First-principles data

According to r2SCAN meta-GGA, a Ga atom (bonded to 4 O; 3.92 Å from the defect) at an O vacancy holding one H (charge +1; as H on metal; the missing O was bonded to 2 Ga and 1 Zn; nearest metals Ga at 1.7 Å, Zn at 1.8 Å, Ga at 2.1 Å, Zn at 3.6 Å and In at 3.6 Å) in a-InGaZnO4 obtained at a quenching rate of 3 K ps⁻¹ (remark: such values missed their lab check; a learned potential made the glass; includes a lasting rearrangement of the glass; the sign means little, as η is near 1) has a ⁷¹Ga quadrupole coupling C_Q (eQV_zz/h) of -24.6 MHz and an electric-field-gradient (EFG) asymmetry η of 0.93.